{"compound": "CdHgSe₂", "space_group": "P4/mmm", "method": "r2SCAN meta-GGA", "density of states within about 0.2 eV of the Fermi level [states/eV per atom]": 0.305, "mean Fermi velocity [10⁵ m/s]": 5.415, "shear modulus (Hill average) [GPa]": 25.12, "Young's modulus (Hill average) [GPa]": 67.15, "elastic constant C11 [GPa]": 102.6, "elastic constant C12 [GPa]": 51.05}
{"compound": "Fe₆Ga₂N", "space_group": "Fm3̄m", "method": "r2SCAN+SOC", "density of states within about 0.2 eV of the Fermi level [states/eV per atom]": 0.807, "largest spin moment on one atom [μB]": 2.588, "largest orbital moment on one atom, in size [μB]": 0.067}
{"compound": "GaAlNBi", "space_group": "P3m1", "method": "DFT (PBEsol)", "density of states within about 0.2 eV of the Fermi level [states/eV per atom]": 0.287}
{"compound": "W₅Ta₄Co", "space_group": "P4/mmm", "method": "DFT (PBEsol)", "density of states within about 0.2 eV of the Fermi level [states/eV per atom]": 0.695, "spin polarisation near the Fermi level [%]": -5.48, "largest spin moment on one atom [μB]": 1.082}